r2SCAN gives orthorhombic U a net magnetization of 0.00 μ_B/atom.
r2SCAN+U predicts that Na2FeAlSi4O12 (C2) has a net magnetization of 0.00 μ_B/atom.
PBEsol predicts that NaCdBi (Pnma) has a net magnetization of 0.00 μ_B/atom.
r2SCAN+rVV10 predicts that YBiTe3 (R3m) has a net magnetization of 0.00 μ_B/atom.
HSE06 gives MgSbF5 (P21/c) a net magnetization of 0.00 μ_B/atom.
r2SCAN predicts that Sc4Zn3Al (R-3m) has a net magnetization of 0.00 μ_B/atom.
r2SCAN+rVV10 predicts that Ba3In2O5Cl2 (I4/mmm) has a net magnetization of 0.00 μ_B/atom.
r2SCAN+rVV10 gives CaNi3Ga2 (P6/mmm) a net magnetization of 0.00 μ_B/atom.